Computed values

hybrid DFT (HSE06) predicts that CeVO4 (I41/amd) has a largest atomic spin magnetic moment of 0.948 μB.

SCAN predicts that EuH2 (#62) ((001)-plane biaxial strain: +1.5%) has a largest atomic spin magnetic moment of 6.616 μB.

DFT (LDA) gives CsKCrF6 (#216) (keeping the CsKMoF6 lattice) (remark: doubtful) a largest atomic spin magnetic moment of 1.831 μB.

DFT (LDA) gives a sheet of CrI3 a largest atomic spin magnetic moment of 3.305 μB.

When unstrained Cr2O3 (R-3c) is measured, the ordered moment is 2.8 μB (for Cr, 4.2 K). DFT-PBEsol predicts that eskolaite (Cr2O3) ((0001)-plane biaxial strain: -1%) has a largest atomic spin magnetic moment of 2.403 μB, a strain energy E_s of 1.544 meV/atom and a ⟨σ_∥⟩ (tension positive) of -2.381 GPa.

In experiments on unstrained LiCrS2 (phase not stated), the ordered moment is 2.26 μB (for Cr, 4.2 K). DFT-PBEsol gives LiCrS2 (C2/m) (-0.8% biaxial strain in the (001) plane) a largest atomic spin magnetic moment of 2.638 μB, a strain energy E_s of 1.060 meV/atom and a ⟨σ_∥⟩ (tension positive) of -1.319 GPa.

PBE+U predicts that Ruddlesden–Popper Sr3V2O7 (I4/mmm) has a largest atomic spin magnetic moment of 0.970 μB.

PBE+U predicts that Mn3FeCr8O16 (#8) has a largest atomic spin magnetic moment of 4.570 μB.

AM05+U gives CaMnF4 (#140) a largest atomic spin magnetic moment of 4.690 μB.

DFT (LDA) gives CdMnSe2 (#8) ([001] axis strained uniaxially by +2.25%) a largest atomic spin magnetic moment of 3.981 μB.

HSEsol predicts that MoReTe4 (#187) (1.5 GPa) has a largest atomic spin magnetic moment of 0.922 μB.

PBE+U predicts that RbVI2O8 (#2) has a largest atomic spin magnetic moment of 0.000 μB.

PBE+U gives Li5Ca2Eu2As5 (Cmcm) a largest atomic spin magnetic moment of 6.730 μB.

WC gives PtAgCuNi (#47) (remark: doubtful) a largest atomic spin magnetic moment of 0.001 μB.

PBE+U gives RbNiGeO4 (#33) a largest atomic spin magnetic moment of 2.110 μB.

PBE+U gives spinel MnIn2O4 ((001)-plane biaxial strain: -1.5%) a largest atomic spin magnetic moment of 4.683 μB.